## tetragonal Ba2Pt4Ga3Al intermetallic in P-4m2, No. 115
DFT-r2SCAN results
wavelength (dip in reflectance): 400 nm
reflectance (dip in reflectance): 38 %

## orthorhombic MgZr6Rh5 intermetallic in Immm, No. 71
DFT-r2SCAN results
wavelength (dip in reflectance): 460 nm
reflectance (dip in reflectance): 41 %

## orthorhombic calcium nickel phosphide (Ca3NiP4) in Immm, No. 71
DFT-r2SCAN results
wavelength (dip in reflectance): 460 nm
reflectance (dip in reflectance): 30 %

## orthorhombic Sc4AsS3 in Cmmm, No. 65
DFT-r2SCAN results
wavelength (dip in reflectance): 540 nm
reflectance (dip in reflectance): 15 %

## cubic ScAg3 intermetallic in Pm-3n, No. 223
DFT-r2SCAN results
wavelength (dip in reflectance): 420 nm
reflectance (dip in reflectance): 41 %

## tetragonal YTiIr2Al intermetallic in I-4m2, No. 119
DFT-r2SCAN results
wavelength (dip in reflectance): 390 nm
reflectance (dip in reflectance): 47 %

## orthorhombic copper manganese oxide (Cu3MnO6) in Cmmm, No. 65
r2SCAN+U results
wavelength (dip in reflectance): 630 nm
reflectance (dip in reflectance): 37 %

## trigonal barium ytterbium tantalum oxide (Ba3YbTa2O9) in P-3m1, No. 164
DFT-r2SCAN results
wavelength (dip in reflectance): 550 nm
reflectance (dip in reflectance): 7 %

## tetragonal Zr2NbIn intermetallic in P4/mmm, No. 123
DFT-r2SCAN results
wavelength (dip in reflectance): 620 nm
reflectance (dip in reflectance): 46 %

## fcc Tl
DFT-r2SCAN results
wavelength (dip in reflectance): 520 nm
reflectance (dip in reflectance): 72 %

## SrRuZnP in P4/nmm
DFT-r2SCAN results
wavelength (dip in reflectance): 400 nm
reflectance (dip in reflectance): 35 %

## cubic antiperovskite La3AlN
r2SCAN+rVV10 results
wavelength (dip in reflectance): 520 nm
reflectance (dip in reflectance): 49 %